Within r2SCAN, SnTe3 (P4/mmm, no. 123) is found to have a cell parameter a of 4.477 Å, a c of 6.454 Å, a calculated density of 6.437 g/cc and an average nearest-neighbour interatomic distance of 3.166 Å.

KLaTi2O6 (C2/m, no. 12) was studied in PBEsol, where its lowest zone-center optical phonon frequency (negative if imaginary) equals 37.81 cm⁻¹, its mean electronic dielectric constant ε∞ equals 3.759 and its n_avg (long-wavelength limit, mean over directions) equals 1.939.

Within r2SCAN+D3(BJ)-ATM, HfZr2GeO8 (P-42m, no. 111) is found to have a calculated direct gap Eg,dir of 4.412 eV.

Within PBEsol, Sc4CuPd3 (P4/mmm) is found to have a bulk modulus B0 of 117 GPa.

Within PBEsol, BaLaCoSe4 (I4mm, no. 107) is found to have a mean density of states in a window of roughly ±0.2 eV centred on EF of 0.539 states/eV per atom, a shear modulus (VRH average) of 20.84 GPa, a VRH-averaged elastic modulus E of 55.54 GPa, an elastic constant C11 of 86.05 GPa, an elastic constant C12 of 46.94 GPa and an elastic constant C13 of 38.49 GPa.

Within HSE06, LaAg5F8 (I-4m2) (remark: without LO-TO splitting) is found to have an ω_max(Γ) of 402 cm⁻¹.

Pt2AgAu (P2/m, no. 10) (+2% (001) biaxial strain) was studied in EAM (force field), where its lowest zone-center optical phonon frequency (negative if imaginary) equals 40.15 cm⁻¹.

InB3P2Sb2 (Cmm2) was studied in PET-OMAD-S (machine-learned potential), where its lowest zone-center optical phonon frequency (negative if imaginary) equals -179.4 cm⁻¹.

InHgBi2As2 (Pm, no. 6) was studied in r2SCAN, where its bulk modulus B0 equals 37 GPa.

Within BEEF-vdW, CaLiYIn (F-43m, no. 216) (at the lattice parameters of CaLiScIn) is found to have a lowest zone-center optical phonon frequency (negative if imaginary) of 106.4 cm⁻¹.

Within PET-OMat-S (machine-learned potential), LaPtCu4 (F-43m, no. 216) (remark: without LO-TO splitting) is found to have an ω_max(Γ) of 253 cm⁻¹.

HgZn3S2Se2 (Pmm2, no. 25) was studied in PBEsol, where its isotropic aggregate VS equals 2.102 km s⁻¹ and its elastic-constant Debye temperature TD equals 249.8 K.

KAgTe (P-62m, no. 189) was studied in BEEF-vdW, where its mean density of states in a window of roughly ±0.4 eV centred on EF equals 0.208 states/eV per atom.

YGe3 (Cmcm, no. 63) (uniaxial strain ∥ [010]: -1%) was studied in r2SCAN+D3(BJ)-ATM, where its mean density of states in a window of roughly ±0.2 eV centred on EF equals 0.296 states/eV per atom, its E_strain equals 0.836 meV per atom and its uniaxial tensile stress (negative in compression) equals -1.339 GPa.

Within SevenNet-0 (machine-learned potential), CeAg2In Heusler compound is found to have a ΔEf of -0.29 eV/atom.

Within r2SCAN, MgTlBiCl6 (P312, no. 149) is found to have a total (electronic + ionic) dielectric constant of 10.1.